Ni2P (dinickel phosphide) (P-62m, no. 189), r2SCAN-relaxed structure
functional: PBEsol + Boltzmann transport with a constant mean free path
remark: not checked against measurements
transverse orbital magnetoresistance Δρ/ρ (averaged over three axes, with field times mean free path at 100 T nm): 1.9 %
transverse orbital magnetoresistance Δρ/ρ (averaged over three axes, with field times mean free path at 1000 T nm): 51 %
longitudinal orbital magnetoresistance Δρ/ρ (averaged over three axes, with field times mean free path at 100 T nm): 0.95 %
longitudinal orbital magnetoresistance Δρ/ρ (averaged over three axes, with field times mean free path at 1000 T nm): 20 %

BaPtCd2 (Cmcm, no. 63), r2SCAN-relaxed structure, a < c < b
functional: LAK + Boltzmann transport with a constant mean free path
remark: not checked against measurements
transverse orbital magnetoresistance Δρ/ρ (averaged over three axes, with field times mean free path at 100 T nm): 3.1 %
transverse orbital magnetoresistance Δρ/ρ (averaged over three axes, with field times mean free path at 1000 T nm): 72 %
longitudinal orbital magnetoresistance Δρ/ρ (averaged over three axes, with field times mean free path at 100 T nm): 1.6 %
longitudinal orbital magnetoresistance Δρ/ρ (averaged over three axes, with field times mean free path at 1000 T nm): 24 %